| formula | symmetry | theory | E_form [eV per atom] |
|---|---|---|---|
| ZrNbAs2 | P-6m2 | PBEsol | -0.85 |